compound; space group; functional; Θ_D (elastic) [K]
Ir3Ge; I4/mcm; HSE06; 370.1
MgB2GeO6; No. 148; r²SCAN; 831.3